DFT results

At the r2SCAN-D4//ωB97X-D3(BJ) level, the gas-phase ion-pair formation e⁻ + SeCl(NHMe) → SeCl⁻ + NHMe⁺ (rearranged) + e⁻ (remark: not checked against measurements) shows a thermochemical threshold at 0 K of 6.22 eV.

At the r2SCAN-D4//ωB97X-D3(BJ) level, the gas-phase dissociative ionization e⁻ + PhOMe → Ph + OCH3⁺ (rearranged) + 2 e⁻ (parent molecule: anisole) shows a thermochemical threshold at 0 K of 11.42 eV.

According to CCSD(T)//ωB97X-D3(BJ), the gas-phase dissociative electron attachment e⁻ + ScOCl → ScO + Cl⁻ (remark: not checked against measurements) has a thermochemical threshold at 0 K of 1.23 eV.

According to ωB97M-V//ωB97X-D3(BJ), the gas-phase dissociative ionization e⁻ + Mg(OH)(OMe) → Mg(OMe)⁺ + OH + 2 e⁻ (remark: not checked against measurements) has a thermochemical threshold at 0 K of 11.96 eV.

According to r2SCAN-D4//ωB97X-D3(BJ), the gas-phase dissociative ionization e⁻ + HfCl2(NH2)2 → HfCl2(NH2)⁺ + NH2 + 2 e⁻ (remark: not checked against measurements) has a thermochemical threshold at 0 K of 11.55 eV.

At the CCSD(T)//ωB97X-D3(BJ) level, the gas-phase dissociative electron attachment e⁻ + BH2(NHtBu) → BH(NHtBu) + H⁻ (remark: not checked against measurements) shows a thermochemical threshold at 0 K of 3.76 eV.

According to ωB97M-V//ωB97X-D3(BJ), the gas-phase ion-pair formation e⁻ + MoH(CO) → MoH⁻ + CO⁺ + e⁻ (remark: not checked against measurements; a ground state's spin is unsure) has a thermochemical threshold at 0 K of 14.52 eV.

According to CCSD(T)//ωB97X-D3(BJ), the gas-phase dissociative electron attachment e⁻ + BHEt2 → BHEt + C2H5⁻ (remark: not checked against measurements) has a thermochemical threshold at 0 K of 4.50 eV.

According to CCSD(T)//ωB97X-D3(BJ), the dipolar dissociation (DD) channel e⁻ + SiFBrI₂ → Br⁻ + [SiFI₂]⁺ + e⁻ (gas phase) (remark: not checked against measurements) has a thermochemical threshold at 0 K of 8.03 eV.

At the ωB97M-V//ωB97X-D3(BJ) level, the GeH₂(CF₃)⁺ + H + 2e⁻ channel in electron ionization of gaseous GeH₃(CF₃) (remark: not checked against measurements) shows a thermochemical threshold at 0 K of 11.94 eV.

At the r2SCAN-D4//ωB97X-D3(BJ) level, the gas-phase reaction e + AsOCl₃ → AsCl₃ + O⁺ + 2e (remark: not checked against measurements) shows a thermochemical threshold at 0 K of 16.76 eV.

According to r2SCAN-D4//ωB97X-D3(BJ), the Si(NH₂)₂ + H⁻ channel of DEA to gaseous SiH(NH₂)₂ (remark: not checked against measurements) has a thermochemical threshold at 0 K of 1.22 eV.

At the CCSD(T)//ωB97X-D3(BJ) level, the gas-phase dissociative electron attachment e⁻ + AlH(OtBu) → Al(OtBu) + H⁻ (remark: not checked against measurements) shows a thermochemical threshold at 0 K of 0.68 eV.

According to ωB97M-V//ωB97X-D3(BJ), the gas-phase dissociative ionization e⁻ + TiCpF2 → TiF2⁺ + Cp + 2 e⁻ (remark: not checked against measurements) has a thermochemical threshold at 0 K of 11.96 eV.

At the B2GP-PLYP-D3(BJ)//ωB97X-D3(BJ) level, the electron-induced cleavage of a free SiF₃(SH) molecule into neutral SiF₃, the SH⁺ fragment ion and 2 outgoing electrons (remark: not checked against measurements) shows a thermochemical threshold at 0 K of 14.34 eV.

At the PBE0-D3(BJ)//ωB97X-D3(BJ) level, the gas-phase dissociative ionization e⁻ + iPrCpH → iPrCp + H⁺ + 2 e⁻ (parent molecule: 1-isopropylcyclopentadiene) shows a thermochemical threshold at 0 K of 16.91 eV.